compound	space group	system	theory	remark	result
IrAl	Pm-3m, #221	vacancy-mediated bismuth diffusion, replacing iridium, with an iridium-site vacancy as its partner	RPBE on r2SCAN geometries	the same calculation in r2SCAN missed its lab check; may not be converged with the cell's size; an upper bound	activation energy of diffusion at a fixed vacancy concentration 3.30 eV
a-InZnO (In:Zn = 1:3)	-	Zn atom (bonded to 4 O; 3.94 Å from the defect) at interstitial H (charge -1; as H on metal; nearest metals Zn at 1.6 Å, Zn at 1.9 Å, In at 2.2 Å, Zn at 3.0 Å and Zn at 3.1 Å)	HSE06 on r2SCAN geometries	such values missed their lab check; a learned potential made the glass; usually not the lowest form at this charge	quadrupole coupling C_Q of ⁶⁷Zn -17.3 MHz
a-HfO2 with F coverage of 6.7 nm⁻²	-	surface O atom (bonded to O and 3 Hf; 4.7 Å below the adsorbate-free surface's top heavy atom; one of 2 alike) beside reacted ClF3 (split into ClF2 (on Hf) and F (on Hf)), 0.84 nm⁻² coverage	r2SCAN+rVV10	one small patch, and a learned potential made the glass; the surface is metastable, as it has a lower form; other products may be lower	bond length O-O 1.46 Å; shortest bond length O-Hf 2.22 Å; longest bond length O-Hf 2.47 Å
SiH3N(C(CH3)(NCH(CH3)2))(CH(CH3)2) adsorbed on Ni/Si-terminated NiSi(010) (axes b < a < c)	-	-	optB88-vdW//rev-vdW-DF2	the same calculation in rev-vdW-DF2 missed its lab check on binding energies; a lower, chelated state may have been missed	harmonic free energy of adsorption at 10 Pa (200 °C) -0.60 eV; harmonic free energy of adsorption at 10 Pa (300 °C) -0.25 eV; harmonic free energy of adsorption at 10 Pa (400 °C) 0.09 eV
Q³ α-cristobalite SiO2(101) surface (4.9 SiOH nm⁻²)	-	band of the C-H stretch of CH bonded to two O (one mode per cell) at the reacting site after the step O-HfCl3* + HCOOH → O-HfCl2(O2CH)* + HCl (earlier: HfCl4 binds at O-H and loses Cl as HCl), cell area 1.6 nm²	r2SCAN+rVV10	the product may have lower forms	mean length of the stretching bonds 1.097 Å; Cartesian force constant between the bond's two atoms (along the bond) 29.4 eV/Å²
hydroxylated wurtzite ZnO(0001), with 5.6 bridging OH per nm²	-	band of the O-H stretch of OH bonded to three Zn (3 modes per cell) at the reacting site before the step O-H* + HfCl4 → O-HfCl3* + HCl, 1.1 nm² cell	r2SCAN+rVV10	the slab has an unscreened polarization field	mean length of the stretching bonds 0.961 Å; Cartesian force constant between the bond's two atoms (along the bond) 50.1 eV/Å²
Ru(Me-amd)2(CO)2 adsorbed on Ru(10-15) precovered with 1.8 Me-amd per nm²	-	1.69 nm² cell, Me-amd: N,N'-dimethylacetamidinate	optB88-vdW//rev-vdW-DF2	the same calculation in rev-vdW-DF2 missed its lab check on clean surfaces	adsorption energy (negative if bound) -4.09 eV
an O vacancy with added N near the interface of amorphous HfO2 on monolayer WS2	-	1.1 Å into the amorphous HfO2 from interface 1	HSE06+D3(BJ)	one site in one model; the defect moves or rebonds away from this site; this method missed its lab check	isotropic N-14 hyperfine coupling of the atom with the most spin (charge state +2) 24.6 MHz